DFT results

With r2SCAN-L, we obtain for Sb substituting for Al in Ti2AlC MAX phase (space group P63/mmc) (1 in 8) (remark: doubtful: it includes the strain energy of another functional's geometry) a substitution energy of -0.37 eV.
Calculations on the point defect Inᵢ[0] in Sc₂RhIn₈ (space group P4/mmm) (33-site supercell, all Δμ = 0 relative to the elemental phases) with PET-MAD-S 1.6 (machine-learned potential) yield a formation energy of 2.05 eV.
With MACE-MPA-0 (machine-learned potential), we obtain for the point defect V_Ta[0] (17-fold site) in Ta₅BGe₃ (space group P6₃/mcm) (36-site supercell, all Δμ = 0 relative to the elemental phases) a formation energy of 2.44 eV.
With r2SCAN+SOC, we obtain for BaSrCa2Zn2N4 (space group Amm2) a calculated band gap of 0.82 eV.
Calculations on a (101) slab of AuGaSe₂ (space group P4₂/m) (slab thickness = 13.2 Å) with HSE yield a calculated band gap of 3.04 eV.
With HSE, we obtain for a (100) slab of ordered PbSe₀.₇₅Te₀.₂₅ (space group Imm2) (slab thickness = 9.3 Å) a calculated smallest direct gap of 0.887 eV.
With r²SCAN, we obtain for MnAu₂Ag₆ (space group C2/m) a density of states within about 0.2 eV of the Fermi level of 0.299 states/eV per atom and a largest spin moment on one atom of 4.411 μB.
Calculations on ordered Mg₀.₄Cd₀.₆Se₀.₄Te₀.₆ (space group F222) with HSE yield a volume of 32.0 Å³ per atom.
Calculations on the (11-20) surface of CsRbCd2P2 (space group P-3m1) (11.0 Å film) with HSE yield a surface energy of 0.39 J/m².
With GGA-PBEsol, we obtain for Cd substituting for Au (site 3 of 3) in MgPd2Au5 (space group Pbam) (1 in 20) a density of states within about 0.4 eV of the Fermi level of 0.270 states/eV per atom.
With GGA-PBEsol, we obtain for the (10-11) surface of Ca4Au2Ge (space group R-3m) (8.6 Å film) a density of states within about 0.2 eV of the Fermi level of 0.370 states/eV per atom.
Calculations on In₆TeSe₂S₁₂ (space group I4/m) with HSE yield a volume of 25.9 Å³ per atom.
With mTASK, we obtain for Be2Zn2Te3S (space group Cm) a hole mass (harmonic mean over directions) of 0.302 m_e.
With HSE, we obtain for CoAl₆Si₂ (space group P31m) a density of states within about 0.4 eV of the Fermi level of 0.199 states/eV per atom.
Calculations on a (101) slab of Ta₄PtNi (space group P4/mcc) (slab thickness = 5.9 Å) with WC (remark: doubtful: it includes the strain energy of another functional's geometry) yield a surface energy of 3.03 J/m².
With rVV10, we obtain for a (10-10) slab of Pt₈Ag (space group P-31m) (slab thickness = 8.3 Å) (remark: doubtful: it includes the strain energy of another functional's geometry) a surface energy of 2.13 J/m².
With r²SCAN, we obtain for the point defect Cd_Al in C11b Cr₂Al (substituted fraction x = 1/9) a substitution energy of 2.07 eV.
With r²SCAN, we obtain for ordered MgSe₀.₁S₀.₁Te₀.₈ (space group C222) a volume of 31.6 Å³ per atom.
Calculations on the point defect Au_Ni (3-fold site) in SrNi₁₂B₆ (space group R-3m) (4.17% Au doping) with r2SCAN+SOC yield a density of states within about 0.4 eV of the Fermi level of 0.477 states/eV per atom.
Calculations on the point defect Os_Fe (6-fold site) in Fe₃O₄ (space group I4₁/amd) (substituted fraction x = 1/12) with LDA yield a density of states within about 0.4 eV of the Fermi level of 1.176 states/eV per atom, a spin polarisation near the Fermi level of -34.37 %, a net spin moment of the cell of 36.75 μB and a largest spin moment on one atom of 3.398 μB.
Calculations on Pb₃CdSeTe₃ (space group Cm) with r2SCAN+SOC yield a calculated band gap of 0.37 eV.
With HSE, we obtain for a (10-10) slab of Sc₂Fe₃Cu (space group P6₃/mmc) (slab thickness = 8.3 Å) a density of states within about 0.2 eV of the Fermi level of 0.400 states/eV per atom, a spin polarisation near the Fermi level of -10.26 % and a largest spin moment on one atom of 3.145 μB.
With PBEsol+DMFT, we obtain for Ta₂Fe₃Sn (space group P6₃/mmc) a largest lasting moment of a d shell in the paramagnet of 1.251 μB and a largest instantaneous moment of a d shell of 2.099 μB.
With GGA-PBEsol, we obtain for a (10-10) slab of YbAuSb (space group P6₃mc) (slab thickness = 16.1 Å) a work function of 4.40 eV.
With GGA-PBEsol, we obtain for Sc₃IrGa₂Al₃ (space group P-62m) a lowest optical phonon at the zone centre (negative if imaginary) of 122.1 cm⁻¹.
Calculations on the point defect Ni_Co in Be₄CoAl (space group F-43m) (substituted fraction x = 1/8) with SevenNet-0 (machine-learned potential) yield a substitution energy of 0.19 eV.
Calculations on the point defect Nb_Ti (6-fold site) in Ti₂Ni (space group Fd-3m) (substituted fraction x = 1/16) with HSE yield a substitution energy of 0.85 eV.
Calculations on a (100) slab of Sc₄Zr₅ (space group I4/mmm) (slab thickness = 9.5 Å) with GGA-PBEsol yield a surface energy of 1.69 J/m².
Calculations on the point defect V_Al[0] (next to 2 N) in Ga₃Al₃NAs₅ (space group Pm) (cell size N_atoms = 24) with r2SCAN+SOC yield a density of states within about 0.4 eV of the Fermi level of 0.235 states/eV per atom.
Calculations on MgY₆Ru₅ (space group Immm) with r2SCAN+SOC (remark: doubtful: it includes the strain energy of another functional's geometry) yield a formation energy of -0.30 eV per atom.
With GGA-PBEsol, we obtain for a film, in (110) orientation, of Pd₂AgGa (film thickness ~8 Å) a density of states within about 0.2 eV of the Fermi level of 0.340 states/eV per atom.
Calculations on TiTa6W (space group Pm-3) with r²SCAN yield a lattice constant a of 5.236 Å, a density of 15.23 g/cm³, a mean distance to the nearest neighbour of 2.682 Å and a mean distance from Ti to its 12 nearest neighbours of 2.931 Å.